## zinc oxide (ZnO) (P6₃mc, #186), wurtzite, (112̄0)[0001] shear, all other stress components relaxed
r2SCAN results
distance between the Zn-O neighbours that the load stretches most (at 17.5% shear strain): 1.984 Å
distance between the Zn-O neighbours that the load stretches most (at 21% shear strain): 1.989 Å
distance between the Zn-O neighbours that the load stretches most (at 24.5% shear strain): 1.995 Å